r²SCAN+D4 run on AlLuB2O6 [R-3] (remark: doubtful: it includes the strain energy of another functional's geometry) finished: enthalpy of formation = -3.22 eV atom⁻¹
rMS-RPBEl run on GaIr2LaSi [I4mm] finished: enthalpy of formation = -0.90 eV atom⁻¹
HSE06 run on TlSc3O [Pm-3m] finished: enthalpy of formation = -1.46 eV atom⁻¹
PBEsol run on Ga4BAs4Sb [R3m] finished: enthalpy of formation = -0.05 eV atom⁻¹
MACE-MPA-0 (machine-learned potential) run on LaCoPb [P4/nmm] finished: enthalpy of formation = -0.25 eV atom⁻¹
r2SCAN run on SrCaSe4 [C2/m] finished: enthalpy of formation = -1.42 eV atom⁻¹
vdW-DF-cx run on Sb4SSe3Te2 [R3m] (remark: doubtful: it includes the strain energy of another functional's geometry) finished: enthalpy of formation = -0.23 eV atom⁻¹
r²SCAN+rVV10 run on GaTi3 [Cmcm] finished: enthalpy of formation = -0.37 eV atom⁻¹
BEEF-vdW run on RhMnZr2 [Cmmm] finished: enthalpy of formation = -0.49 eV atom⁻¹
PBEsol run on GaCuInF6 [P312] finished: enthalpy of formation = -2.01 eV atom⁻¹
PET-OMat-S (machine-learned potential) run on RhIrV3 [Cmcm] finished: enthalpy of formation = -0.29 eV atom⁻¹
vdW-DF-C09 run on OsS2Br12 [C2/m] (remark: doubtful: it includes the strain energy of another functional's geometry) finished: enthalpy of formation = -0.65 eV atom⁻¹
MACE-MPA-0 (machine-learned potential) run on Ta2Sr3NaO9 [P-3m1] finished: enthalpy of formation = -2.89 eV atom⁻¹
r2SCAN run on Ba2ZnWO6 [R-3m] finished: enthalpy of formation = -2.70 eV atom⁻¹
WC run on RbLiTiF6 [P312] (remark: doubtful: it includes the strain energy of another functional's geometry) finished: enthalpy of formation = -3.26 eV atom⁻¹
r2SCAN run on Sn2Co2Cu [Pmma] (remark: doubtful: it includes the strain energy of another functional's geometry) finished: enthalpy of formation = 0.03 eV atom⁻¹